Computed values

We ran HSE06 on r²SCAN geometries on an O atom (bonded to 1 In and 2 Ga; 3.53 Å from the defect) at an O vacancy holding one H (charge -1; as H on metal; the missing O was bonded to 2 Ga and 1 Zn; nearest metals Zn at 1.5 Å, Ga at 1.7 Å, Ga at 2.1 Å, In at 3.3 Å and In at 3.8 Å) in InGaZnO4 (amorphous, low density, 5.24 g/cm³) (remark: such values missed their lab check; a learned potential made the glass; metals trap two of the electrons, and in HSE06 such forms are almost never as stable as charge +1) and found that its ¹⁷O NMR quadrupolar coupling parameter C_Q is 6.18 MHz.